formula	space group	system	theory	remark	result
reaction SiOCH(CH2N(CH3)2)(CH3)* → dmap* + Si* on Ni(111)	-	dmap: 1-dimethylamino-2-propoxide	rev-vdW-DF2	this method missed its lab check	transition-state energy relative to the adsorbed reactant 1.11 eV
monoclinic HfO2	P21/c	In on Hf's site next to a vacancy of O, on the O site with 3 Hf neighbours at a mean 2.08 Å, net spin 0 μB at charge -1 and 1 μB at charge -2	HSE06	such values missed their lab check	ΔE_rel at q = -1, initial geometry q = -2 0.90 eV; Huang–Rhys factor on the q = -1 potential energy surface, starting from the q = -2 structure 24; effective vibrational quantum ħΩ at charge -1 along the generalized coordinate Q between charge states -1 and -2 30 meV; effective vibrational quantum ħΩ at charge -2 along the generalized coordinate Q between charge states -1 and -2 29 meV
one Rh atom on substrate-free graphene with a hexagonal six-atom vacancy whose 6 undercoordinated edge atoms are exchanged for N	-	-	HSE06+rVV10 on r²SCAN+rVV10 geometries	the same calculation in r2SCAN+rVV10 missed its lab check	maximum binding energy over all sites, relative to the free atom (positive = bound) 4.08 eV; ΔE at the most stable site, relative to an adatom on the defect-free sheet -2.81 eV
a-InGaZnO (In:Ga:Zn = 2:2:1)	-	In atom (with a share of the trapped electrons; neighbours O at 2.19, 2.28, 2.39 and 2.47 Å; nearest metal In at 2.80 Å; 2.52 Å from the defect) at interstitial H (charge -1; as a hydroxyl; nearest metals Zn at 2.2 Å, In at 2.5 Å, In at 2.6 Å, Ga at 2.7 Å and Zn at 2.7 Å)	r2SCAN	a learned potential made the glass; metals trap two of the electrons, and in HSE06 such forms are almost never as stable as charge +1; includes a lasting rearrangement of the glass	defect-induced increase in the s-electron population of the atom's sphere 0.25
clean (001) face of TiSi2 in the C54 structure	-	C atom (in C2H6Ga; bonded to 3 H and Ga, and to Ti of the surface; one of 2 alike) of reacted GaMe3 (split into C2H6Ga (on Si and Ti) and CH3 (on Si and Ti)), coverage 0.64 × 10¹⁴ cm⁻²	RPBE ΔSCF on r²SCAN+rVV10 geometries	not checked against measurements; the thin slab distorts; the surface is metastable, as it has a lower form; other products may be lower	C 1s XPS chemical shift vs. gas-phase Ga(CH3)3 (C bonded to 3 H and Ga) after adding the surface's pre-adsorption work function -1.45 eV
MoN	Pnma, No. 62	substitutional Ru impurity at the N site	RPBE on r²SCAN geometries	not checked against measurements; the perfect host can distort, which makes this less sure	solution energy of Ru relative to bulk Ru and N2 6.03 eV
bare Ru(0001) slab	-	reaction [C5H5N]* + Ru(dmbd)(CO)3 → [C5H5N]Ru(dmbd)(CO)2* + CO (Ru(dmbd)(CO)3 = tricarbonyl(2,3-dimethylbutadiene)ruthenium) at a full inhibitor layer of pyridine (bound by pyridine → pyridine*; 2.5 per nm²), simulation cell cross-section 1.57 nm²	optB88-vdW//r²SCAN+rVV10	not checked against measurements; from a constrained structure, not a true saddle	ETS relative to the separated reactants 0.82 eV; transition-state energy relative to the adsorbed state 1.65 eV
a-InGaZnO (In:Ga:Zn = 5:1:3)	-	In atom (with a share of the trapped electrons; neighbours O at 2.10, 2.37 and 2.41 Å; nearest metal In at 3.01 Å; 1.69 Å from the defect) at an O vacancy (charge 0; the missing O was bonded to 3 In and 1 Zn; nearest metals In at 1.7 Å, In at 1.9 Å, Zn at 2.2 Å, In at 2.7 Å and In at 3.5 Å)	r2SCAN	not checked against measurements; a learned potential made the glass; with the core hole its sign may differ	In 1s binding energy shift without final-state effects, relative to the In average in the defect-free film 0.72 eV; initial-state indium 1s core-electron binding energy minus that of the same atom without the defect 0.38 eV